Simulation summary

[r²SCAN+U] Cs2CdNiF6 (Fm-3m): total magnetic moment per atom = 0.00 Bohr magnetons per atom
[r²SCAN+U] LiV6O13 (C2/m): total magnetic moment per atom = 0.25 Bohr magnetons per atom
[r²SCAN] V3Zn4 (P21/m): total magnetic moment per atom = 0.01 Bohr magnetons per atom
[r²SCAN+U+rVV10] KMnNpCl6 (P-31c): total magnetic moment per atom = 0.00 Bohr magnetons per atom
[r²SCAN] CoRh5Al6 (Immm): total magnetic moment per atom = 0.00 Bohr magnetons per atom
[r²SCAN+U] FrNiInF6 (Imma): total magnetic moment per atom = 0.00 Bohr magnetons per atom
[r²SCAN+U] LaCe(AsO4)2 (I-4m2): total magnetic moment per atom = 0.08 Bohr magnetons per atom
[r²SCAN] Fe3Rh4Pt (Pmma): total magnetic moment per atom = 0.00 Bohr magnetons per atom
[r²SCAN] Sr8AuZn2 (P-1): total magnetic moment per atom = 0.00 Bohr magnetons per atom
[r²SCAN+U] UNpO4 (R-3m): total magnetic moment per atom = 0.83 Bohr magnetons per atom
[r²SCAN] RbOsF6 (R-3): total magnetic moment per atom = 0.00 Bohr magnetons per atom
[r²SCAN] W2MnB2 (Immm): total magnetic moment per atom = 0.41 Bohr magnetons per atom